trigonal ordered Zn₀.₅Hg₀.₅S₀.₂₅Se₀.₇₅ (P3m1, no. 156) (+2.4% biaxial (0001) strain at constant perpendicular cell length) was studied in PBEsol, where its strain energy equals 9.811 meV per atom and its average of the two in-plane principal stresses (tension taken as positive) equals 2.793 GPa.
Within r2SCAN, hexagonal Bi₂Ge₃O₉ (P6₃/m, no. 176) ((0001) in-plane biaxial strain of +1%) is found to have a strain energy of 0.711 meV per atom and an average of the two in-plane principal stresses (tension taken as positive) of 0.998 GPa.